Simulation summary

| Compound | Space group | System | Functional | Result |
|---|---|---|---|---|
| TaV5 | Cmmm | - | optB88-vdW | DOS near EF (about ±0.2 eV) 1.658 states/eV per atom |
| ZrSn3Te7Se | Pm, no. 6 | - | rev-vdW-DF2 | DOS near EF (about ±0.4 eV) 0.665 states/eV per atom |
| MgY2SiO6 | R-3, no. 148 | - | MGGAC | me* 1.32 mₑ |
| Mg4SSe3 | Pm-3m, no. 221 | -1.5% axial strain in the [001] direction | r2SCAN | strain-induced change in total energy 1.700 meV atom⁻¹; σ (uniaxial, tension positive) -1.855 GPa |